First-principles data

With r²SCAN ΔSCF on r²SCAN+rVV10 geometries, we obtain for a surface Al atom (bonded to 5 O and F; 3.2 Å below the surface's top heavy atom; one of 14 alike) of fluorinated α-Al2O3(0001), with 5.1 terminal F and 5.1 bridging F per nm² (remark: its lab check passed, but had no case like this; its calibration, in a metal, may not carry over) an Al 2p3/2 binding energy (referenced to the vacuum level, calibrated to one measured line) of 82.60 eV.